HfSe₂ in Pca2₁, no. 29 by HSE06 hybrid DFT => crystal density 8.147 g/cm^3, mean distance to the closest neighbouring atom 2.647 Å, unit-cell parameter a 6.676 Å, unit cell dimension b 6.363 Å, lattice parameter c 6.457 Å, average distance from the Se site to its first coordination shell 2.742 Å [observed: HfSe2 (P-3m1): density = 7.46 g/cm³]